{"compound": "Sr2TeBr2", "space_group": "P-3m1", "method": "r²SCAN+rVV10", "bulk modulus B [GPa]": 29}
{"compound": "Hf5Zn2N4", "space_group": "P6_3/mmc", "method": "r2SCAN", "bulk modulus B [GPa]": 187}
{"compound": "Ir13O28", "space_group": "P2/m", "method": "r2SCAN", "bulk modulus B [GPa]": 246}
{"compound": "NiTh2S4", "space_group": "P21", "method": "r2SCAN", "bulk modulus B [GPa]": 81}
{"compound": "CdPt2Ti", "space_group": "P4/mmm", "method": "r2SCAN", "bulk modulus B [GPa]": 170}
{"compound": "Hf3YCa2Sb6", "space_group": "C2/m", "method": "r2SCAN", "bulk modulus B [GPa]": 68}
{"compound": "Pt4Co5", "space_group": "I4/mmm", "method": "r2SCAN", "bulk modulus B [GPa]": 228}
{"compound": "Mo12CrFe7O48", "space_group": "P1", "method": "r²SCAN+U", "bulk modulus B [GPa]": 20}
{"compound": "Al2AuAgO4", "space_group": "P2/m", "method": "r2SCAN", "bulk modulus B [GPa]": 183}
{"compound": "V3MgO8", "space_group": "P2_1/c", "method": "r²SCAN+U", "bulk modulus B [GPa]": 104}
{"compound": "Zr2CeNaN4", "space_group": "R-3m", "method": "PBEsol", "bulk modulus B [GPa]": 133}
{"compound": "Pt2CsTe3", "space_group": "R-3m", "method": "r²SCAN+rVV10", "bulk modulus B [GPa]": 27}